1. O vacancy with added H near the amorphous HfO2/amorphous InGa3Zn2O8 interface, d_int = 0.2 Å (in a-HfO2, from interface #1): HISS (remark: one site in one model; one charge is only metastable; the glass itself may hold the carrier; the passivant doesn't stay bonded at the defect; its depth differs with its charge; the same calculation in HSE06 missed its lab check) thermodynamic transition level ε(+3/+1) relative to the valence band maximum of amorphous InGa3Zn2O8 4.36 eV
2. an O vacancy with added 2 H near the interface of amorphous Al2O3 on amorphous InGa3Zn2O8, 1.2 Å into the amorphous Al2O3 from interface 1: TASK (remark: one site in one model; a metastable level in HSE06; the glass itself may hold the carrier; includes a wider rearrangement of the stack; the same calculation in HSE06 missed its lab check) thermodynamic transition level ε(+1/0) relative to the valence band maximum of amorphous InGa3Zn2O8 1.99 eV